Calculated properties

Compound & Space group & System & Theory & Remark & Polycrystalline transverse sound velocity [km/s] & Θ$_{D}$ (elastic) [K] \\
\hline
orthorhombic Al1 Ga2 N2 P1 & Imm2 & - & r2SCAN meta-GGA & - & 4.350 & 600.4 \\
Al4GaP5 & I-4 & - & DFT (PBEsol) & - & 4.168 & 505.4 \\
tetragonal Al1 Ba2 O4 & I4/mmm & - & HSE06 hybrid DFT & - & 2.855 & 387.8 \\
tetragonal Ni2 Rh1 W1 & P4/mmm & on the lattice of TaRhNi2 & DFT (PBEsol) & - & 2.583 & 369.9 \\
KSnH & P21/m & - & BEEF-vdW & - & 1.701 & 182.0 \\
Pd4AgAu2 & C2 & C2 order & EAM (force field) & - & 1.667 & 224.6 \\
tetragonal Mn5 Mo2 & I4/mmm & - & DFT (PBEsol) & doubtful & 2.855 & 411.5 \\
CsKGe2P2 & P3m1 & - & DFT (PBEsol) & - & 2.475 & 274.4 \\
Pb4S2SeTe & R3m & R3m order with 10% unlike pairs & SevenNet-0 (machine-learned potential) & - & 1.626 & 174.4 \\
orthorhombic Cs1 K1 Pb1 Zn1 & Ama2 & - & DFT (PBEsol) & - & 1.087 & 106.2 \\
rhombohedral Bi1 Cs6 Sb1 Se6 & R3m & - & DFT (PBEsol) & - & 1.063 & 103.6 \\
orthorhombic Cd3 S1 Se1 Te1 & Imm2 & - & BLYP+D3(BJ) & - & 1.429 & 155.9 \\